A Hf atom (bonded to 7 O at 2.02 to 2.60 Å; 4.9 Å into the amorphous HfO2 from the interface) in a stack of HfO2 on Al2O3 (both amorphous) was studied in HSE06 ΔSCF (remark: atoms' shifts narrowly missed their lab check; one small model of the interface; the frozen core made Hf's shifts 21% too large in test molecules), where its core-level Hf 4f binding-energy shift (relative to the mean line inside the amorphous HfO2) equals -0.21 eV.